Formula  System  Theory  Remark  Result
first transition structure for scission of the Sc-O bond of ScCl2(H2O)-OSc(OH)2(H2O), a molecular model of Sc2O3, by the F⁻ ion in water  3 further explicit waters, etchant at 1 mol/L, a path on which the metal first binds the new group; at this point: Sc-F forms  B3LYP-D4/C-PCM  -  Sc–O distance to the leaving group 2.045 Å; modulus of the imaginary frequency ωi 106 cm-1; scandium–fluorine separation along the forming bond 2.816 Å; attack angle relative to the bond to the leaving group 74 degrees
gas-phase dissociation NbCl4(NHtBu)⁻ → NbCl4⁻ + NHtBu  -  ωB97M-V//ωB97X-D3(BJ)  not checked against measurements  reaction energy for dissociation at 0 K 2.84 eV
amorphous In-Ga-Zn-O (In:Ga:Zn = 1:1:4)  metal atom (of those within 4 Å) whose 1s level changes most at interstitial H (charge +1)  HSE06 ΔSCF on r2SCAN geometries  not checked against measurements; a learned potential made the glass; without the cell's charged background, about 0.2 eV higher per unit of positive charge; some sites include a lasting rearrangement of the glass  average Ga 2p chemical shift at 4 gallium sites from the mean gallium binding energy in the defect-free film 0.37 eV; ΔEB(Ga 2p) relative to the Ga average in the defect-free film (minimum of 4 Ga sites) 0.12 eV; highest gallium 2p binding-energy shift among the 4 sites occupied by gallium, with that element's mean in the defect-free film taken as zero 0.61 eV; average Zn 2p chemical shift at 14 zinc sites from the mean zinc binding energy in the defect-free film 0.19 eV; ΔEB(Zn 2p) relative to the Zn average in the defect-free film (minimum of 14 Zn sites) -0.56 eV; highest zinc 2p binding-energy shift among the 14 sites occupied by zinc, with that element's mean in the defect-free film taken as zero 0.86 eV
otherwise clean Si(001)-2×1  reaction F* + H* → HF(g) (recombinative desorption) at facing atoms of two dimer rows (Ge-F and Ge-H), 2.36 nm² cell  r2SCAN+rVV10  -  ZPE correction to Ea -0.11 eV